Simulation summary

Q: What does ωB97X-D3(BJ) give for gaseous P(vinyl)⁻ (doublet, rearranged, anion of: vinylphosphorus)?
A: The charge on the P atom from Hirshfeld population analysis (HPA) is -0.54 e and the Hirshfeld N_α − N_β for the P atom is 0.90.

Q: What does ωB97X-D3(BJ) give for gaseous PCl2(OiPr)⁺ (doublet, cation of: dichloro(isopropoxy)phosphine)?
A: The charge on the P atom from Hirshfeld population analysis (HPA) is 0.49 e, the minimum Hirshfeld charge on a single Cl atom is 0.12 e, the highest net charge on an individual chlorine atom from Hirshfeld population analysis is 0.15 e, the Hirshfeld (stockholder) charge of the isopropoxy moiety is 0.24 e, the Hirshfeld N_α − N_β for the P atom is 0.54 and the minimum Cl atomic spin population (Hirshfeld) is 0.14.

Task: estimate the ωB97X-D3(BJ) result for gaseous PEt2⁺ (singlet, cation of: diethylphosphorus).
Answer: charge on the P atom from Hirshfeld population analysis (HPA) 0.41 e, least positive Hirshfeld charge on one ethyl ligand 0.17 e and most positive Hirshfeld charge on one ethyl ligand 0.42 e

Q: What does ωB97X-D3(BJ) give for gaseous P(vinyl)2 (name: divinylphosphorus)?
A: The charge on the P atom from Hirshfeld population analysis (HPA) is 0.10 e, the Hirshfeld charge on each vinyl ligand is -0.05 e, the Hirshfeld N_α − N_β for the P atom is 0.58 and the Hirshfeld spin population on each vinyl ligand is 0.21.

Task: estimate the ωB97X-D3(BJ) result for gaseous PCl2(NEtMe) (name: dichloro(ethylmethylamino)phosphine).
Answer: charge on the P atom from Hirshfeld population analysis (HPA) 0.22 e, minimum Hirshfeld charge on a single Cl atom -0.14 e, highest net charge on an individual chlorine atom from Hirshfeld population analysis -0.11 e and net Hirshfeld charge on the ethylmethylamide ligand 0.03 e

Q: What does ωB97X-D3(BJ) give for gaseous PCl2(OtBu)⁻ (doublet, anion of: (tert-butoxy)dichlorophosphine)?
A: The charge on the P atom from Hirshfeld population analysis (HPA) is 0.15 e, the minimum Hirshfeld charge on a single Cl atom is -0.46 e, the highest net charge on an individual chlorine atom from Hirshfeld population analysis is -0.45 e, the Hirshfeld charge q(OtBu) is -0.24 e, the Hirshfeld N_α − N_β for the P atom is 0.75 and the Hirshfeld ρ_s per Cl atom is 0.06.

Q: What does ωB97X-D3(BJ) give for gaseous P(O)H (name: hydridooxophosphorus)?
A: The charge on the P atom from Hirshfeld population analysis (HPA) is 0.35 e, the charge on the O atom from Hirshfeld population analysis (HPA) is -0.32 e and the charge on the H atom from Hirshfeld population analysis (HPA) is -0.03 e.

Task: estimate the ωB97X-D3(BJ) result for gaseous POBr⁺ (doublet, cation of: bromooxophosphorus).
Answer: charge on the P atom from Hirshfeld population analysis (HPA) 0.73 e, charge on the O atom from Hirshfeld population analysis (HPA) -0.10 e, charge on the Br atom from Hirshfeld population analysis (HPA) 0.38 e, Hirshfeld N_α − N_β for the P atom 0.43, Hirshfeld N_α − N_β for the O atom 0.27 and Hirshfeld N_α − N_β for the Br atom 0.30

Task: estimate the ωB97X-D3(BJ) result for gaseous POF3⁺ (doublet, cation of: phosphoryl fluoride).
Answer: charge on the P atom from Hirshfeld population analysis (HPA) 0.84 e, charge on the O atom from Hirshfeld population analysis (HPA) 0.07 e, Hirshfeld charge on each F atom 0.03 e, Hirshfeld N_α − N_β for the P atom 0.07, Hirshfeld N_α − N_β for the O atom 0.88 and Hirshfeld ρ_s per F atom 0.01

Task: estimate the ωB97X-D3(BJ) result for gaseous PI2⁻ (singlet, anion of: phosphorus diiodide).
Answer: charge on the P atom from Hirshfeld population analysis (HPA) -0.38 e and Hirshfeld charge on each I atom -0.31 e

Task: estimate the ωB97X-D3(BJ) result for gaseous P(SiH3)⁻ (doublet, anion of: (silyl)phosphorus).
Answer: charge on the P atom from Hirshfeld population analysis (HPA) -0.63 e, Hirshfeld partial charge on the silyl ligand -0.37 e, Hirshfeld N_α − N_β for the P atom 0.86 and Hirshfeld-partitioned spin population of the silyl substituent 0.14